PBE run on FeAg (#123) (remark: doubtful: it includes the strain energy of another functional's geometry) finished: mixing enthalpy (reference states: Ag and Fe, both in space group Fm-3m) = 270.9 meV per atom